{"formula": "ZrTiZn2Si4 (zirconium titanium zinc silicide)", "sg": "P4mm", "xc": "PBEsol", "phonon-limited resistivity at 300 K [μΩ cm]": 42}
{"formula": "PdNiSn4", "sg": "P4/mmm", "xc": "r2SCAN", "phonon-limited resistivity at 300 K [μΩ cm]": 12}
{"formula": "Sc2HfRu3Si3 (scandium hafnium ruthenium silicide)", "sg": "Amm2", "xc": "PBEsol", "phonon-limited resistivity at 300 K [μΩ cm]": 43}
{"formula": "intermetallic RhIn2", "sg": "Fm-3m", "xc": "PBEsol", "phonon-limited resistivity at 300 K [μΩ cm]": 8}
{"formula": "BaSrGaGe", "sg": "Amm2", "xc": "PBEsol", "remark": "doubtful", "phonon-limited resistivity at 300 K [μΩ cm]": 125}
{"formula": "YIr3B2 (yttrium iridium boride)", "sg": "P6/mmm", "xc": "PBEsol", "phonon-limited resistivity at 300 K [μΩ cm]": 43}
{"formula": "intermetallic ZrNiZnAl", "sg": "P-3m1", "xc": "r2SCAN", "phonon-limited resistivity at 300 K [μΩ cm]": 59}
{"formula": "intermetallic In2Pd3Zn", "sg": "P4/mmm", "xc": "r2SCAN", "phonon-limited resistivity at 300 K [μΩ cm]": 11}